formula  case  theory  remark  EB(O 1s) (adsorbate-free surface E_vac = 0, calibrated to one experimental line) [eV]  O 1s relative binding energy (substrate line set to zero) [eV]
clean monoclinic HfO2(001) slab  surface O atom (bonded to 2 Hf, and to Cl of the adsorbate; 0.1 Å above the adsorbate-free surface's top heavy atom) beside intact adsorbed Cl2, coverage 0.95 per nm²  PBEsol ΔSCF on r2SCAN+rVV10 geometries  its lab check passed, but had no case like this; the surface is metastable, as it has a lower form; partly dissociated, with a bond stretched by over 18%; at best metastable, as a reacted form is lower; a bond of the surface opens  536.90  0.71